DFT results

When 1T-PtS<sub>2</sub> monolayer, free-standing, with adjacent upper-face and lower-face S vacancies at minimum separation and one Bi atom is calculated with rev-vdW-DF2 on r2SCAN+rVV10 geometries (remark: the same calculation in r2SCAN+rVV10 missed its lab check; may not be converged; the empty opening is metastable), the adsorption energy at the most stable site, relative to the isolated atom (positive = bound) is 3.54 eV, the energy at the top of the pass-through barrier, relative to the atom far from the sheet is -1.33 eV, the energy of the lowest-energy site referenced to the adatom on the pristine sheet is -2.57 eV and the energy at the through-sheet saddle point with respect to an adatom on the defect-free sheet is -0.36 eV.